gas-phase dissociative ionization e⁻ + Si(OMe)3(OiPr) → Si(OMe)3 + OiPr⁺ (rearranged) + 2 e⁻
functional: r²SCAN-D4//ωB97X-D3(BJ)
remark: not checked against measurements
thermochemical threshold at 0 K: 10.74 eV

proton bound to O at the 180° domain wall on (100) in tetragonal PbTiO3, with a and b clamped to SrTiO3, charge +1, defect at (0, 0.5, 0.5) of the non-polar parent's cell, one defect per 65 Å² of wall, wall moving held flat
functional: r²SCAN on r²SCAN+rVV10 geometries
remark: not checked against measurements; uncorrected for its images' field, which can attract the wall
E_a for the wall step through the defect, easier direction: 0.276 eV
energy barrier for the domain wall to step through the defect in the harder direction: 0.438 eV
overall activation energy for the domain wall to cross the defect, easier direction: 0.538 eV
ΔE_barrier for the DW to pass the defect, overall, harder direction: 0.538 eV

the reaction CHCCHC(C)CHC* → CCHC(C)CHC* + CH* on Ru(10-11)
functional: harmonic transition-state theory on optB88-vdW//rev-vdW-DF2
remark: the same calculation in rev-vdW-DF2 missed its lab check on barriers
log10(k_1/s⁻¹), forward step, T = 200 °C: 6.2
log10(k_1/s⁻¹), forward step, T = 300 °C: 7.3
log10(k_1/s⁻¹), forward step, T = 400 °C: 8.2
log10 of the reverse rate constant in s⁻¹ at 300 °C, per site at unit coverages: -1.5

amorphous phase of In-Ga-Zn-O with 1:1:2 cation stoichiometry, In atom (bonded to 3 O and 1 H; to 4 O without the defect; 1.80 Å from the defect) at an O vacancy holding two H (charge +2; as one H on metal and a hydroxyl; the missing O was bonded to 1 In, 1 Ga and 2 Zn; nearest metals In at 2.0 Å, Zn at 2.2 Å, Zn at 2.4 Å, Ga at 2.6 Å and Zn at 3.5 Å)
functional: r2SCAN
remark: such values missed their lab check, which had only other elements; a learned potential made the glass; includes a lasting rearrangement of the glass; the sign means little, as η is near 1
¹¹⁵In NQCC (C_Q): 112 MHz
asymmetry η_Q of the quadrupole coupling tensor: 0.90

solid Y(C5Me5)2(allyl), molecular crystal, space group P21/c, 4 formula units per primitive cell
functional: rev-vdW-DF2
average Y–C bond length: 2.646 Å
nearest C–H distance between neighboring molecules: 2.67 Å
shortest intermolecular H···H distance: 2.25 Å
shortest intermolecular C···C distance: 3.40 Å

N_O in amorphous In-Ga-Zn-O (In:Ga:Zn = 3:1:1), at an O site originally bonded to Zn at 2.07 Å, In at 2.12 Å, In at 2.16 Å, In at 2.22 Å
functional: HSE06
remark: a learned potential made the glass; not checked against measurements, and a related check on crystals missed; one site in one model
(+1/−1) defect level above the top of the valence band: 1.50 eV

amorphous In-Ga-Zn oxide (In:Ga:Zn = 1:2:1), O atom (bonded to 1 In, 1 Ga and 2 Zn; 3.87 Å from the defect) at an O vacancy (charge 0; the missing O was bonded to 1 In, 1 Ga and 1 Zn; nearest metals Ga at 1.6 Å, Zn at 1.8 Å, In at 2.0 Å, Zn at 3.4 Å and Ga at 3.5 Å)
functional: r2SCAN
remark: such values missed their lab check; a learned potential made the glass; the sign means little, as η is near 1
oxygen-17 quadrupolar coupling C_Q: -1.46 MHz
asymmetry η_Q of the quadrupole coupling tensor: 0.96

a-Si₃N₄ with an areal density of 4.3 per nm² for NH₂ and 4.3 per nm² for NH, bis(ethylcyclopentadienyl)ruthenium adsorbed on a full inhibitor layer of butyltrihydroxysilane (bound by Si(nBu)(OH)3 + NH2* → SiC4H11O3* + NH3; 3.4 per nm²), less one molecule per cell,, 1.16 nm² cell, gas at 10 Pa
functional: transition-state theory on rev-vdW-DF2//r²SCAN+rVV10
remark: not checked against measurements; one patch of a glass that a learned potential made; the reference layer relaxed to a lower form; the slab has a lower form; with estimated vibrations
log₁₀ of the equilibrium fractional surface coverage of the undissociated molecule at 250 °C, reactions excluded: -3.7

clean silicon-terminated germanium (001) surface, 2×1, reaction AsH3(g) → AsH2* + H* (dissociative adsorption) at the two atoms of one dimer (bare Si and bare Si), 2.56 nm² cell
functional: r²SCAN+rVV10
d(As-Si) of the new bond, product: 2.38 Å
d(H-Si) of the new bond, product: 1.49 Å

amorphous In-Ga-Zn oxide (In:Ga:Zn = 4:1:1), O atom (of a hydroxyl; neighbours In at 2.18 Å (which has 6 O), In at 2.18 Å (6 O), In at 2.27 Å (6 O); H at 0.980 Å; 0.98 Å from the defect) at interstitial H (charge -1; as a hydroxyl; nearest metals Zn at 2.3 Å, In at 2.5 Å, In at 2.6 Å, In at 2.6 Å and In at 2.8 Å)
functional: LAK ΔSCF on r²SCAN geometries
remark: a learned potential made the glass; it may ionize in a larger cell; metals trap two of the electrons, and in HSE06 such forms are almost never as stable as charge +1; without the cell's charged background, about 0.2 eV higher per unit of positive charge
XPS chemical shift ΔE_b of the O 1s level relative to its mean in the defect-free film: 1.59 eV

gas-phase dissociative electron attachment e⁻ + SiF3(acac) → SiF3 + acac⁻, acac: acetylacetonato
functional: r²SCAN-D4//ωB97X-D3(BJ)
remark: not checked against measurements
thermochemical threshold at 0 K: 1.89 eV

bare (001) face of tetragonal-phase SrTiO₃, terminated by a TiO₂ plane, etch step CF3I(g) → CF3 (on 1 O and 1 Ti) + I (on 1 Ti) (CF3I breaking its C-I bond), 1.21 nm² cell
functional: r²SCAN+rVV10
remark: not checked against measurements
E(TS) − E(adsorbed state): 1.98 eV
apparent activation barrier relative to the separated reactants: 1.39 eV
activation barrier in the reverse direction: 4.02 eV
overall activation energy, taken as the largest climb from any state to a later one: 1.98 eV

hydroxylated (0001) surface of wurtzite ZnO with 5.6 bridging OH groups per nm², surface Zn atom (bonded to 3 O, and to Cl of the adsorbate; 1.4 Å below the adsorbate-free surface's top heavy atom) beside the adsorbed product of the step O-H* + AlCl3 → O-AlCl2* + HCl, coverage 0.92 per nm²
functional: r²SCAN ΔSCF on r²SCAN+rVV10 geometries
remark: its lab check passed, but had no case like this; the slab has an unscreened polarization field; the slab's own field lowers the top's lines by roughly 0.2 eV against the substrate's; its calibration, in a metal, may not carry over; the product may have lower forms
Zn 2p3/2 core-level binding energy (CLBE, from the surface's pre-adsorption vacuum level, aligned to one measured peak): 1024.51 eV

2H-WSe₂, vacancy-chlorine pair (V_{Se}–Cl_{Se}), 2H polytype, at the measured lattice, charge -1, atom: Se with 3 W at 2.53 to 2.60 Å and 1 Cl at 3.20 Å, 3.2 Å from the defect
functional: r²SCAN ΔSCF
remark: such values missed their lab check, which had only other elements
Se 3d core-level binding energy shift from the defect-free crystal: -0.55 eV
Se 3d initial-state CLS vs. defect-free bulk: -0.48 eV
screening contribution to the Se 3d binding-energy shift with respect to the pristine crystal: -0.07 eV

Si dangling bond (Si_2Ge≡Si•) near the interface between nitrided SiO₂ and Si₀.₇₅Ge₀.₂₅(110) strained to the Si lattice, 0.9 Å into the Si0.75Ge0.25 from interface 2, total charge 0, reaction: Si• + H2 → Si-H + H
functional: HSE06
remark: one path at one site in one model; the released atom ends up bonded, not free; this method missed its lab check
ΔE_IS vs. DB⁰ + H₂(g): 0.01 eV
apparent reaction barrier measured from the isolated neutral dangling bond and gaseous H₂: 1.00 eV
E_FS relative to neutral DB + H₂(g): 0.31 eV
ΔE_rxn (separated reactants → separated products): 1.10 eV

gaseous InH(NEt2), name: (diethylamido)hydridoindium
functional: ωB97M-V//ωB97X-D3(BJ)
energy change of the cation on relaxation from the neutral geometry: -1.46 eV
ΔE_relax (anion, neutral geometry → anion geometry): -0.51 eV